DFT results

r2SCAN with HSE06 band edges predicts that F_O in yttrium oxytelluride [I4/mmm] (at the allowed chemical potentials that minimize its formation energy) (remark: further charges may be stable) has a formation energy ΔEf with the Fermi level at the center of the bandgap of -0.76 eV.
r2SCAN+rVV10 with HSE06 band edges predicts that S_F in C20H10F2N2O2 [P-1] (host decomposition products as atomic reservoirs) has a formation energy ΔEf with the Fermi level at the center of the bandgap of 0.38 eV.